Calculated properties

Sc2AgSn (F-43m) was studied in PBEsol, where its density of states within about 0.2 eV of the Fermi level equals 1.675 states/eV per atom and its mean Fermi velocity equals 1.442 10⁵ m/s.
Within TPSS, GeSi₂ (C2/m) (uniaxial strain ∥ [100]: +2.4%) is found to have a calculated smallest direct gap of 0.995 eV.